Simulation summary

Task: estimate the HSE06 result for monoclinic BiHf2O3F5 [Cm, no. 8].
Answer: computed E_gap 5.26 eV

Q: What does r2SCAN+rVV10 give for Sc(OH)2Br [C2/m]?
A: The magnetic moment is 0.00 μB/atom.

Task: estimate the r2SCAN+U result for monoclinic Mg3Ni2Ga2O8 [C2/m, no. 12].
Answer: maximum on-site magnetic moment 1.65 Bohr magnetons, saturation magnetic polarisation Js 0.00 T and FM stabilisation energy against the most favourable competing order -125.5 meV per magnetic atom

Q: What does r2SCAN0 give for ScInF6 [Fm-3m]?
A: The computed smallest valence-to-conduction band separation at the same k-point is 9.79 eV, the mass per unit volume is 3.39 g/cc and the formation energy ΔEcp relative to the most competing phases is 2 meV per atom.

Task: estimate the r2SCAN+U+rVV10 result for tetragonal SrLaV2O6 [I-4, no. 82].
Answer: maximum on-site magnetic moment 1.32 Bohr magnetons, saturation magnetic polarisation Js 0.00 T and FM stabilisation energy against the most favourable competing order -6 meV per magnetic atom

Q: What does r²SCAN give for monoclinic lithium nickel oxide (LiNiO2) [P2_1/c, no. 14] (species: O2, start: crystal)?
A: The decomposition energy per O2 released is 3.26 eV per molecule and the mass of O2 liberated in step 1 per unit mass of starting material is 4.1 %.

Q: What does HSE06 give for orthorhombic Mg3PoSe2 [Imm2, no. 44]?
A: The computed E_gap is 2.06 eV.

Task: estimate the r2SCAN+U result for tetragonal MnRuO4 [P-42_1m, no. 113].
Answer: magnetic moment 0.00 μB/atom

Task: estimate the r²SCAN result for orthorhombic titanium diphosphide (TiP2) [Pnma, no. 62] (metal: Li).
Answer: reduction limit V_red (vs. Li) 1.47 V and theoretical Li capacity of the first reduction plateau 67 mAh/g

Q: What does r²SCAN give for Rb2AuF4 [C2/c]?
A: The magnetic moment is 0.14 μB/atom.

Task: estimate the r2SCAN+U result for rhombohedral CoMnFeOsO6 [R3, no. 146].
Answer: magnetic moment 0.00 μB/atom

Task: estimate the r²SCAN result for tetragonal Sr2YSi6 [I4_1/amd, no. 141].
Answer: enthalpy of formation -0.46 eV/atom

Task: estimate the r2SCAN+U result for LiSrCrF6 [P-31c].
Answer: mass per unit volume 3.60 g/cc and formation energy ΔEcp relative to the most competing phases -16 meV per atom

Q: What does HSE06 give for triclinic V7O15 [P1, no. 1]?
A: The computed E_gap is 2.03 eV.

Task: estimate the r²SCAN result for ZrNb2B6 [P6/mmm].
Answer: enthalpy of formation -0.86 eV/atom

Q: What does r2SCAN+rVV10 give for rhombohedral iron indium selenide (FeIn2Se4) [R3m, no. 160]?
A: The magnetic moment is 0.00 μB/atom.